First-principles data

Within PBE+D3(BJ), a sheet of β-PbO (thickness 1 layer) is found to have a cleavage energy of 0.39 J/m².
Within r2SCAN+rVV10, RuNiGe2 (P21) is found to have a density of states at the Fermi level of 0.126 states/eV per atom.
The (100) surface of rutile TiO2 (P42/mnm) (6.9 Å film) was studied in DFT (PBEsol), where its electron affinity equals 5.65 eV. In the lab, TiO2 (rutile, P42/mnm) shows an electron affinity of 4 eV (single crystal, derived from Au barrier height, assuming effective mass 9 m0, Au Schottky barrier).
C40 TaSi<sub>2</sub>(0001) surface (8.7 Å thick) was studied in DFT-LDA, where its density of states within about 0.2 eV of the Fermi level equals 0.724 states/eV per atom.
Within DFT (r2SCAN), orthorhombic NbW<sub>3</sub>(010) surface (Cmmm) (6.8 Å thick) is found to have a work function of 4.79 eV.
A neutral Ge vacancy in MgGeNSb (P3m1) (36-atom cell) was studied in DFT (PBEsol) (remark: doubtful), where its density of states within about 0.4 eV of the Fermi level equals 0.206 states/eV per atom.
Within DFT (PBE), rock-salt LiCl (Fm-3m) (remark: doubtful: it includes the strain energy of another functional's geometry) is found to have an energy of formation of -1.84 eV per atom. When it is measured, the formation enthalpy is -408.6 kJ/mol (298 K).
Within vdW-DF-C09, the (100) surface of FeAlF5 (Immm) (7.2 Å film) is found to have a net moment of 0.57 μB per atom.